Calculated properties

According to r2SCAN, orthorhombic ZrCu₇Al₅ (Imm2) has a unscreened plasma energy of free electrons of 4.66 eV, a least unscreened plasma energy over polarisations of 4.05 eV, a lowest plasmon of 16.26 eV, a plasmonic quality −ε1/ε2 at 633 nm of 0.16, a sunlight absorbed by an opaque piece of 37 % and a daylight through a 10 nm film of 23 %.
According to r2SCAN+SOC, La2ZnRuO6 (R-3) has a magnetic anisotropy constant of -5.15 MJ/m³, a magnetic anisotropy energy of -4.0 meV per magnetic atom and a spin magnetisation of 0.19 T.